Simulation summary

Within r²SCAN+SOC, the (10-10) surface of Sn2GeSi (space group P-3m1) (14.6 Å film, hydrogen-capped) is found to have a density of states N(E) averaged over approximately EF ± 0.2 eV of 0.040 states/eV per atom.
Within HSE06, a (100)-oriented surface of AlLa₂Si (space group No. 11) (5.8 Å thick film) is found to have a density of states N(E) averaged over approximately EF ± 0.2 eV of 1.103 states/eV per atom.
Within optB88-vdW, a (010)-oriented film of AuHfN (film thickness ~10 Å, plane indexed on the ordered lattice, Ag replacing the outermost Au atoms) (remark: doubtful) is found to have a density of states N(E) averaged over approximately EF ± 0.2 eV of 0.352 states/eV per atom.
A (001)-oriented surface of MnTa₂ (space group No. 139) (19.3 Å thick film) was studied in HSE06, where its density of states N(E) averaged over approximately EF ± 0.2 eV equals 0.424 states/eV per atom.
A (101̄1)-oriented surface of Ag₄Se₅Sn₂ (space group No. 166) (3.6 Å thick film) was studied in r²SCAN+D3(BJ)-ATM, where its density of states N(E) averaged over approximately EF ± 0.2 eV equals 0.605 states/eV per atom.
Within HSE06, a (0001)-oriented film of Ni₃Rh₂ (parent-cubic {111} orientation, thickness of about 10 Å, with replacement of the outermost nickel by cobalt) is found to have a density of states N(E) averaged over approximately EF ± 0.2 eV of 0.375 states/eV per atom, a spin polarisation in the vicinity of the Fermi level of -19.44 % and a highest spin magnetic moment among all atomic sites of 2.322 μB.
A (0001)-oriented surface of Sn₂V (space group No. 180) (4.9 Å thick film) was studied in r2SCAN (remark: doubtful), where its density of states N(E) averaged over approximately EF ± 0.2 eV equals 0.707 states/eV per atom.
Within r2SCAN, the (110) surface of TiTa4W5 (space group P4/mmm) (9.0 Å film) is found to have a density of states N(E) averaged over approximately EF ± 0.2 eV of 0.908 states/eV per atom.
A (100)-oriented surface of B19′ NiTi (8.4 Å thick film) was studied in MGGAC, where its density of states N(E) averaged over approximately EF ± 0.2 eV equals 0.798 states/eV per atom.
Within r2SCAN, GaMg₂ (space group No. 189) is found to have a density of states N(E) averaged over approximately EF ± 0.2 eV of 0.351 states/eV per atom.
Within HSE06, the (100) surface of RuFeSi (space group Cmcm) (3.8 Å film) (remark: doubtful) is found to have a density of states N(E) averaged over approximately EF ± 0.2 eV of 0.417 states/eV per atom.
A (112̄0)-oriented surface of AgAl₂Cu₄Ni (space group No. 160) (10.3 Å thick film) was studied in r2SCAN (remark: doubtful), where its density of states N(E) averaged over approximately EF ± 0.2 eV equals 0.385 states/eV per atom.
A (110)-oriented surface of NbRhRuSc (space group No. 216) (11.2 Å thick film) was studied in HSE06, where its density of states N(E) averaged over approximately EF ± 0.2 eV equals 0.439 states/eV per atom.
Within LDA, a (100)-oriented surface of NbRh (space group No. 51) (20.4 Å thick film) is found to have a density of states N(E) averaged over approximately EF ± 0.2 eV of 0.793 states/eV per atom.
Within PBEsol, AgInPd₂Sc₄ (space group No. 166) is found to have a density of states N(E) averaged over approximately EF ± 0.2 eV of 0.694 states/eV per atom, a Voigt–Reuss–Hill shear modulus of 33.73 GPa, a VRH Young's modulus of 91.16 GPa, an elastic tensor component C11 of 151.6 GPa, an elastic tensor component C12 of 85.28 GPa and an elastic tensor component C13 of 71.68 GPa.
Within HSE06, a (100)-oriented surface of NbPd₈ (space group No. 139) (12.4 Å thick film) is found to have a density of states N(E) averaged over approximately EF ± 0.2 eV of 0.454 states/eV per atom.
Within HSE06, a (110)-oriented surface of Pt₄Rh₄V (space group No. 139) (17.3 Å thick film) is found to have a density of states N(E) averaged over approximately EF ± 0.2 eV of 0.571 states/eV per atom.
A (010)-oriented surface of Mo₃Si₄Ti₂ (space group No. 14) (13.2 Å thick film) was studied in HSE12s+SOC, where its density of states N(E) averaged over approximately EF ± 0.2 eV equals 0.450 states/eV per atom.
The (110) surface of RuH (space group Fm-3m) (9.8 Å film) was studied in LDA, where its density of states N(E) averaged over approximately EF ± 0.2 eV equals 0.762 states/eV per atom.
Within HSE06, a (110)-oriented surface of Co₅FeGa₄ (space group No. 123) (4.0 Å thick film) is found to have a density of states N(E) averaged over approximately EF ± 0.2 eV of 0.241 states/eV per atom, a spin polarisation in the vicinity of the Fermi level of -26.03 % and a highest spin magnetic moment among all atomic sites of 3.277 μB.
A (001)-oriented surface of CrW₂ (space group No. 63) (6.5 Å thick film) was studied in LDA, where its density of states N(E) averaged over approximately EF ± 0.2 eV equals 1.042 states/eV per atom.
A (110)-oriented film of CuSr₂ (about 8 Å thick, with gold in place of the outermost copper) was studied in EV93, where its density of states N(E) averaged over approximately EF ± 0.2 eV equals 1.040 states/eV per atom.
Within rev-vdW-DF2, a (001)-oriented surface of Ag₃Au₄In₂ (space group No. 12) (8.4 Å thick film) is found to have a density of states N(E) averaged over approximately EF ± 0.2 eV of 0.369 states/eV per atom.
A (112̄0)-oriented surface of Ru (space group No. 166) (4.0 Å thick film) was studied in SG4, where its density of states N(E) averaged over approximately EF ± 0.2 eV equals 1.520 states/eV per atom.
Within HSE06, the (10-11) surface of Au3AgSn3 (space group R-3) (12.9 Å film) is found to have a density of states N(E) averaged over approximately EF ± 0.2 eV of 0.371 states/eV per atom.
Within HSE06, In2Ga2BAs5 (space group R3m) is found to have a density of states N(E) averaged over approximately EF ± 0.2 eV of 0.027 states/eV per atom.
Within optPBE-vdW, a (100) film of HfZrCoAs (about 10 Å thick (on the ordered crystal's own axes), with Bi for the outermost As) is found to have a density of states N(E) averaged over approximately EF ± 0.2 eV of 0.791 states/eV per atom.
S₂Se₂TiZr (space group No. 10) was studied in rev-vdW-DF2, where its density of states N(E) averaged over approximately EF ± 0.2 eV equals 0.134 states/eV per atom.
A (112̄0)-oriented surface of GeMoO₂ (space group No. 166) (8.4 Å thick film) was studied in PBEsol, where its density of states N(E) averaged over approximately EF ± 0.2 eV equals 0.349 states/eV per atom.
The (001) surface of La2In (space group Pnma) (19.5 Å film) was studied in PBEsol (remark: doubtful: the cells may differ in a second way, such as a distortion that only some of them made, so their differences needn't come from the stated change), where its density of states N(E) averaged over approximately EF ± 0.2 eV equals 1.169 states/eV per atom.
Within PBEsol, a (112̄0)-oriented surface of AuInSn₂ (space group No. 160) (6.5 Å thick film) (remark: doubtful) is found to have a density of states N(E) averaged over approximately EF ± 0.2 eV of 0.260 states/eV per atom.
A (101̄0)-oriented surface of In₃Pd₂Sc₃ (space group No. 189) (6.4 Å thick film) was studied in PBEsol, where its density of states N(E) averaged over approximately EF ± 0.2 eV equals 0.966 states/eV per atom.